DFT results

Task: estimate the r2SCAN+rVV10 result for hexagonal MoP (10-10)/hexagonal CaTa4O11 (10-12) (remark: this method failed a lab check: work of separation).
Answer: work of separation 0.77 J/m^2

Task: estimate the r2SCAN+rVV10 result for tetragonal InGaSb2 (100) [zincblende (110)]/cubic SiGe (110).
Answer: work of separation 1.41 J/m^2, shortest distance across the interface 2.38 Å and interface dipole -0.54 eV

Q: What does r2SCAN+rVV10 give for P63/mmc Ti3Al(10-10) on I4/mmm Bi2O2Se(112) (remark: this method failed a lab check: work of separation)?
A: The work of separation is 3.55 J/m^2.

Q: What does r2SCAN+rVV10 give for trigonal Ge2Sb2Te5 (0001)/trigonal Te (10-10)?
A: The work of separation is 0.25 J/m^2, the shortest distance across the interface is 3.46 Å and the interface dipole is -0.06 eV.

Q: What does r2SCAN+rVV10 give for CsCl-type HoRh (110)/trigonal TiTe2 (0001)?
A: The work of separation is 1.71 J/m^2, the shortest distance across the interface is 2.61 Å and the CPD is -1.23 eV.

Task: estimate the r2SCAN+rVV10 result for the NiAl (110)–rutile-type RuO2 (110) interface (remark: this method failed its lab check).
Answer: work of separation 2.65 J/m^2, work of adhesion (capped at twice the metal surface energy) 2.65 J/m^2 and contact angle 71 deg

Task: estimate the r2SCAN+rVV10 result for P42/mnm RuO2(110) on P63/mmc AuSn(10-11).
Answer: work of separation 1.82 J/m^2, shortest distance across the interface 2.08 Å and CPD 1.08 eV

Q: What does r2SCAN+rVV10 give for hexagonal WS2 (0001)/rhombohedral YOF (0001)?
A: The work of separation is 0.27 J/m^2, the shortest distance across the interface is 2.91 Å and the interface dipole is 0.01 eV.